Cr₃Sn [Pm3̄n, No. 223] was studied in r²SCAN, where its D(E) averaged from about 0.2 eV below to about 0.2 eV above EF equals 0.900 states/eV per atom, its polycrystalline shear modulus in the Voigt-Reuss-Hill approximation equals 93.67 GPa, its Hill Young's modulus EH equals 245.8 GPa, its C11 equals 351.4 GPa, its C44 equals 89.53 GPa and its νH equals 0.312.

CaNiPH [P63mc] was studied in HSE06, where its calculated energy band gap equals 0.00 eV.

Within LDA, a sheet of SnSe (+1.5% biaxial strain in its plane) is found to have a calculated energy band gap of 0.81 eV.

Within LDA, Au₄FeGa₂Mn [P4/mmm, No. 123] is found to have a magnetic moment of 0.82 μB/atom.

Br₄CaRb₂ [I4/mmm, No. 139] was studied in PET-OMat-S (machine-learned potential), where its atomic volume equals 40.7 A^3/atom.

ScZrP2 [R-3m] (-2.4% uniaxial strain along [0001]) was studied in PET-MAD-S 1.6 (machine-learned potential), where its atomic volume equals 18.5 A^3/atom.

Within r2SCAN+rVV10, AlCo₆Sn₅ [Cmmm, No. 65] (FM ordering) (remark: doubtful: it includes the strain energy of another functional's geometry) is found to have a formation enthalpy of 0.10 eV/atom.

Within vdW-DF2, AlAs₂Ga₂N [P3m1, No. 156] is found to have a formation enthalpy of -0.21 eV/atom.

Co₇Cu₅ [P3m1, No. 156] was studied in MACE-MPA-0 (machine-learned potential), where its min. optical phonon freq. at Γ (imag. as negative) equals 30.35 cm-1.

C₁₀H₈As₃O₆V [C2, No. 5] was studied in HSE12, where its calculated minimum direct band gap equals 2.899 eV.

Bi3RuMn2O9 [C2/m] was studied in HSE06, where its magnetic moment equals 0.64 μB/atom.

C₅H₅N₃S [P1̄, No. 2] was studied in rVV10, where its CBM effective mass equals 2.40 m_e.

Within PET-OMat-S (machine-learned potential), Mo₅Ta₂ [R3̄m, No. 166] (-1% (101̄0) biaxial strain) is found to have an atomic volume of 16.2 A^3/atom.

Within GGA-PBEsol, O₉Pb₃SrTa₂ [P3̄m1, No. 164] is found to have an atomic volume of 15.5 A^3/atom.

Within rMGGAC, C₆H₁₂N₂S₄ [P1̄, No. 2] is found to have a CBM effective mass of 0.71 m_e.

Within HSE06, Ba₄CuF₁₂Zn [C2/m, No. 12] is found to have a max. atomic spin moment ms of 0.829 μ_B.